Sc4Zr3O12 (R-3): calculated and measured properties

Lattice constant a: expt.: 9.37 Å (X-ray diffraction) | calculated: GGA-PBE 5.388 Å
Lattice constant c: expt.: 8.71 Å (X-ray diffraction) | calculated: GGA-PBE 27.79 Å